| Formula | Case | Theory | Remark | Result |
|---|---|---|---|---|
| vapor-phase conversion of TiI4 and GeH4 into TiHI3 and GeH3I by exchange of ligands | - | ωB97M-V//ωB97X-D3(BJ) | not checked against measurements | ΔrH(298 K) 80.3 kJ mol⁻¹; free enthalpy of reaction ΔrG at 100 °C and 1 bar 64.3 kJ mol⁻¹; free enthalpy of reaction ΔrG at 200 °C and 1 bar 59.2 kJ mol⁻¹; free enthalpy of reaction ΔrG at 300 °C and 1 bar 53.9 kJ mol⁻¹; free enthalpy of reaction ΔrG at 400 °C and 1 bar 48.4 kJ mol⁻¹ |
| gas-phase protolysis Ni(CH2CHCH2)Cp + HBr → NiCpBr + CH3CHCH2 | - | r2SCAN-D4//ωB97X-D3(BJ) | the same calculation in ωB97M-V missed its lab check on transition metals' reaction enthalpies | ΔrH(298 K) -49.9 kJ mol⁻¹ |
| the gas-phase reaction MoOF4 + SiH(NH2)3 → MoH(OSi(NH2)3)F4 | second reactant: a molecular model of a hydride on nitride; surface modeled: silicon nitride | r2SCAN-D4//ωB97X-D3(BJ) | not checked against measurements; the new group bends back onto the metal, which a surface may not allow | ΔrH(298 K) -42.2 kJ mol⁻¹ |
| the gas-phase silylation CrO2Cl2 + SiHCl3 → CrO2(SiCl3)Cl + HCl | - | PBE0-D3(BJ)//ωB97X-D3(BJ) | not checked against measurements; a species has a lower, rearranged form | ΔrH(298 K) 44.9 kJ mol⁻¹ |
| gas-phase addition Mo((CH3)3CN)2Cl2 + H2 → MoH((CH3)3CNH)((CH3)3CN)Cl2 | - | r2SCAN-D4//ωB97X-D3(BJ) | not checked against measurements | ΔrH(298 K) 19.3 kJ mol⁻¹ |
| gas-phase conversion of SnCl2 to SnClI via protonolysis by HI with release of HCl | - | PW6B95-D3(BJ)//ωB97X-D3(BJ) | - | ΔrH(298 K) -15.7 kJ mol⁻¹ |
| oxidative addition reaction IrH(PF3)3 + HCl → IrH2Cl(PF3)3 in the gas phase | - | r2SCAN-D4//ωB97X-D3(BJ) | the same calculation in ωB97M-V missed its lab check on transition metals' reaction enthalpies | ΔrH(298 K) -119.9 kJ mol⁻¹ |
| gas-phase conversion of WOCl3F to WOCl4 via protonolysis by HCl with release of HF | - | PW6B95-D3(BJ)//ωB97X-D3(BJ) | the same calculation in ωB97M-V missed its lab check on transition metals' reaction enthalpies | ΔrH(298 K) 18.5 kJ mol⁻¹ |
| the gas-phase abstraction Ga(CH3)3 + O → Ga(CH2)(CH3)2 + OH | - | ωB97M-V//ωB97X-D3(BJ) | - | ΔrH(298 K) -14.6 kJ mol⁻¹; free enthalpy of reaction ΔrG at 100 °C and 1 bar -26.1 kJ mol⁻¹; free enthalpy of reaction ΔrG at 200 °C and 1 bar -29.8 kJ mol⁻¹; free enthalpy of reaction ΔrG at 300 °C and 1 bar -33.6 kJ mol⁻¹; free enthalpy of reaction ΔrG at 400 °C and 1 bar -37.5 kJ mol⁻¹ |
| gas-phase conversion of TaH(CH3)3Cl to TaH2(CH3)3 via protonolysis by H2 with release of HCl | - | PW6B95-D3(BJ)//ωB97X-D3(BJ) | the same calculation in ωB97M-V missed its lab check on transition metals' reaction enthalpies | ΔrH(298 K) 170.4 kJ mol⁻¹ |
| gas-phase abstraction reaction of SnCl2 with SiCl3 to give SnCl and SiCl4 | - | CCSD(T)//ωB97X-D3(BJ) | - | ΔrH(298 K) -60.4 kJ mol⁻¹ |
| protolysis of Al(CH3CH(CH3)O)(CH3)2 by CH3OH in the gas phase, giving Al(CH3O)(CH3)2 and CH3CH(CH3)OH | - | r2SCAN-D4//ωB97X-D3(BJ) | - | ΔrH(298 K) 0.7 kJ mol⁻¹ |
| gas-phase abstraction Mo((CH3)3CN)2Cl2 + H → Mo((CH3)3CN)2Cl + HCl | - | PW6B95-D3(BJ)//ωB97X-D3(BJ) | the same calculation in ωB97M-V missed its lab check on transition metals' reaction enthalpies | ΔrH(298 K) -18.6 kJ mol⁻¹ |
| gas-phase reaction MoO2(acac)2 + SiH3NHSiH3 → MoO2(N(SiH3)2)(acac) + Hacac | second reactant: a molecular model of an imide bridge; surface modeled: silicon nitride; Hacac: acetylacetone (enol), acac: acetylacetonate | PW6B95-D3(BJ)//ωB97X-D3(BJ) | not checked against measurements | ΔrH(298 K) 44.1 kJ mol⁻¹ |
| the gas-phase silylation IrCl(CO)3 + Si2Cl6 → Ir(SiCl3)(CO)3 + SiCl4 | - | PBE0-D3(BJ)//ωB97X-D3(BJ) | not checked against measurements | ΔrH(298 K) -67.8 kJ mol⁻¹ |
| the gas-phase ligand exchange BCl2CH2CH3 + Zn(C2H5)2 → BCl(CH2CH3)2 + Zn(C2H5)Cl | - | PW6B95-D3(BJ)//ωB97X-D3(BJ) | not checked against measurements | ΔrH(298 K) -94.2 kJ mol⁻¹ |